DFT results

Q: What does transition-state theory on rev-vdW-DF2//r2SCAN+rVV10 give for the reaction Ru(tmm)(CO)3 → Ru(tmm)(CO)2* + CO* (Ru(tmm)(CO)3 = tricarbonyl(trimethylenemethane)ruthenium) at a full inhibitor layer of butyltrihydroxysilane (bound by Si(nBu)(OH)3 → SiC4H11O3* + ½ H2; 5.4 per nm²) on Cu(111) (clean surface) (at a gas pressure of 10 Pa, in a 1.48 nm² simulation cell) (remark: not checked against measurements; a surface atom is drawn up, over an unknown barrier; from a constrained structure, not a true saddle; its electronic state is in doubt; the reference layer relaxed to a lower form; with estimated vibrations)?
A: The Arrhenius activation energy of the reaction from the adsorbed state (250 °C) is 3.61 eV, the log10 of the rate constant of the reaction from the adsorbed state in s⁻¹ (250 °C) is -22.2 and the log10 of the reaction probability per collision (250 °C) is -38.7.

Task: estimate the transition-state theory on rev-vdW-DF2//r2SCAN+rVV10 result for the reaction HfCl4 → HfCl3* + Cl* at a full inhibitor layer of bis(dimethylamino)dimethylsilane (bound by SiMe2(NMe2)2 → SiC4H12N* + C2H6N*; 1.3 per nm²) on W(110) (clean surface) (at a gas pressure of 10 Pa, in a 1.48 nm² simulation cell) (remark: not checked against measurements; from a constrained structure, not a true saddle; the inhibitors move aside, over an unknown barrier; the top may be a constrained point on the way into the layer; with estimated vibrations).
Answer: Arrhenius activation energy of the reaction from the adsorbed state (250 °C) 0.24 eV and log10 of the forward rate per site in s⁻¹, ignoring the reverse reaction (250 °C) -0.7

Task: estimate the transition-state theory on r2SCAN+rVV10 result for the reaction [C6H5N]H* + HfCl4 → [C6H5N]HfCl3* + HCl at a full inhibitor layer of aniline (bound by aniline → C6H6N* + H*; 1.7 per nm²), less one molecule per cell, on clean a-HfO2 surface (at a gas pressure of 10 Pa, in a 1.19 nm² simulation cell) (remark: not checked against measurements; from a constrained structure, not a true saddle; one patch of a glass that a learned potential made; the reference layer relaxed to a lower form; the true top may be higher; with estimated vibrations).
Answer: Arrhenius activation energy of the reaction from the adsorbed state (250 °C) 1.87 eV, log10 of the prefactor of the reaction from the adsorbed state in s⁻¹ (250 °C) 13.1, log10 of the rate constant of the reaction from the adsorbed state in s⁻¹ (250 °C) -4.9 and log10 of the reaction probability per collision (250 °C) 0.0

Q: What does transition-state theory on ωB97M-V//r2SCAN+rVV10 give for the reaction O-H* + Ir(MeCp)(chd) → O-Ir(chd)* + MeCpH (Ir(MeCp)(chd) = (1,3-cyclohexadiene)(methylcyclopentadienyl)iridium) on a-SiO2 with a surface OH coverage of 4.1 per nm² (at a gas pressure of 10 Pa, in a 1.45 nm² simulation cell) (remark: r2SCAN+rVV10 missed its lab check on sticking probabilities; a lower path may exist; one patch of a glass that a learned potential made; the slab has a lower form)?
A: The Arrhenius activation energy of the reaction from the adsorbed state (250 °C) is 2.03 eV, the log10 of the rate constant of the reaction from the adsorbed state in s⁻¹ (250 °C) is -6.4, the log10 of the reverse rate constant in s⁻¹ (250 °C) is 2.7 and the log10 of the reaction probability per collision (250 °C) is -14.2.

Q: What does transition-state theory on rev-vdW-DF2//r2SCAN+rVV10 give for the reaction Ru(tmm)(CO)3 → Ru(tmm)(CO)2* + CO* (Ru(tmm)(CO)3 = tricarbonyl(trimethylenemethane)ruthenium) at a full inhibitor layer of butylsilane (bound by SiH3(nBu) → SiC4H10* + H2; 6.3 per nm²), less one molecule per cell, on Ru(0001) (clean surface) (at a gas pressure of 10 Pa, in a 1.57 nm² simulation cell) (remark: not checked against measurements; a higher saddle may lie on the way; a spectator ligand has slipped on or left its metal; from a constrained structure, not a true saddle; other bonds change too; the inhibitors move aside, over an unknown barrier; the reference layer relaxed to a lower form; with estimated vibrations)?
A: The Arrhenius activation energy of the reaction from the adsorbed state (250 °C) is 2.92 eV, the log10 of the rate constant of the reaction from the adsorbed state in s⁻¹ (250 °C) is -15.7, the log10 of the reverse rate constant in s⁻¹ (250 °C) is 10.0 and the log10 of the forward rate per site in s⁻¹, ignoring the reverse reaction (250 °C) is -26.6.

Task: estimate the transition-state theory on r2SCAN+rVV10 result for the reaction Ru(tmm)(CO)3 → Ru(tmm)(CO)2* + CO* (Ru(tmm)(CO)3 = tricarbonyl(trimethylenemethane)ruthenium) at a full inhibitor layer of isopropanol (bound by iPrOH → C3H7O* + ½ H2; 5.0 per nm²), less one molecule per cell, on clean TiN(100) (at a gas pressure of 10 Pa, in a 1.78 nm² simulation cell) (remark: not checked against measurements; from a constrained structure, not a true saddle; its electronic state is in doubt; the top may be a constrained point on the way into the layer; with estimated vibrations).
Answer: Arrhenius activation energy of the reaction from the adsorbed state (250 °C) 1.15 eV, log10 of the prefactor of the reaction from the adsorbed state in s⁻¹ (250 °C) 11.3, log10 of the rate constant of the reaction from the adsorbed state in s⁻¹ (250 °C) 0.3 and log10 of the forward rate per site in s⁻¹, ignoring the reverse reaction (250 °C) -8.7